{"compound": "orthorhombic Co5 Pd1 Pt6", "space_group": "Cmmm, no. 65", "method": "r²SCAN", "magnetic moment [μB/atom]": 1.09}
{"compound": "orthorhombic Al6 Co5", "space_group": "Immm, no. 71", "method": "r²SCAN", "magnetic moment [μB/atom]": 0.00}
{"compound": "monoclinic Ca4 Fe1 O5", "space_group": "C2/m, no. 12", "method": "r²SCAN+U", "magnetic moment [μB/atom]": 0.00}
{"compound": "triclinic La1 O20 Zr9", "space_group": "P1, no. 1", "method": "r²SCAN", "magnetic moment [μB/atom]": 0.03}
{"compound": "rhombohedral Co3 Cu3 S8", "space_group": "R3̄m, no. 166", "method": "r²SCAN", "magnetic moment [μB/atom]": 0.00}
{"compound": "monoclinic FeH₃C₄PO₄", "space_group": "Cc, no. 9", "method": "r²SCAN+rVV10", "magnetic moment [μB/atom]": 0.00}
{"compound": "K3NaU2Se6", "space_group": "C2/m", "method": "r²SCAN+rVV10", "magnetic moment [μB/atom]": 0.33}
{"compound": "Ni3Pd4Cu", "space_group": "C2/m", "method": "r²SCAN", "magnetic moment [μB/atom]": 0.50}
{"compound": "FeRh4", "space_group": "C2/m", "method": "r²SCAN", "magnetic moment [μB/atom]": 0.00}
{"compound": "LiBaCrF6", "space_group": "P21/c", "method": "r²SCAN+U", "magnetic moment [μB/atom]": 0.33}
{"compound": "triclinic Cl3 Co1 F4", "space_group": "P1̄, no. 2", "method": "r²SCAN+U+rVV10", "magnetic moment [μB/atom]": 0.00}
{"compound": "cubic Co2 Ga1 Ir1", "space_group": "F4̄3m, no. 216", "method": "r²SCAN", "magnetic moment [μB/atom]": 0.97}
{"compound": "monoclinic Br4 In1 Li1 Mn1", "space_group": "P2₁/m, no. 11", "method": "r²SCAN+U+rVV10", "magnetic moment [μB/atom]": 0.00}
{"compound": "orthorhombic Mn2 Nb1 V1", "space_group": "Pmma, no. 51", "method": "r²SCAN", "magnetic moment [μB/atom]": 0.34}
{"compound": "monoclinic Na2 Pa1 Sn1 Te4", "space_group": "P2/m, no. 10", "method": "r²SCAN+rVV10", "magnetic moment [μB/atom]": 0.12}
{"compound": "cubic C1 Cu1 Ni3", "space_group": "Pm3̄m, no. 221", "method": "r²SCAN", "magnetic moment [μB/atom]": 0.17}